rev-vdW-DF2 run on niobium boride NbB3 (C2/c) finished: formation energy = -0.5 eV per atom
GGA-PBEsol run on CaCu2Al (P63/mmc) finished: formation energy = -0.2 eV per atom
WC run on intermetallic La3Zn2Sn2 (Immm) (remark: doubtful: it includes the strain energy of another functional's geometry) finished: formation energy = -0.6 eV per atom
rMS-RPBEl run on PSe2Y3 (P-3m1) (remark: doubtful: it includes the strain energy of another functional's geometry) finished: formation energy = -1.8 eV per atom
r²SCAN run on SiS2 (P21/c) (remark: doubtful: it includes the strain energy of another functional's geometry) finished: formation energy = -0.8 eV per atom [lab value: SiS2 (Ibam): formation enthalpy -250.6 kJ/mol (298 K)]
mBEEF run on zirconium titanium nitride Zr2TiN2 (C2/m) (remark: doubtful: it includes the strain energy of another functional's geometry) finished: formation energy = -1.6 eV per atom
optPBE-vdW run on scandium hafnium palladium germanide Sc2HfPd3Ge3 (Amm2) (remark: doubtful: it includes the strain energy of another functional's geometry) finished: formation energy = -0.9 eV per atom
GGA-PBEsol run on B3PTa8 (P422) finished: formation energy = -0.6 eV per atom
GGA-PBEsol run on InGa4As2Sb3 (R3m) finished: formation energy = -0.2 eV per atom
HSE run on magnesium vanadium gallium carbide MgV4GaC2 (P-6m2) (remark: doubtful: it includes the strain energy of another functional's geometry) finished: formation energy = -0.5 eV per atom
HSE run on Al2S2Te (I41md) finished: formation energy = -1.0 eV per atom
MACE-MPA-0+D3(BJ) (machine-learned potential) run on SeTe2 (R3m) finished: formation energy = 0.0 eV per atom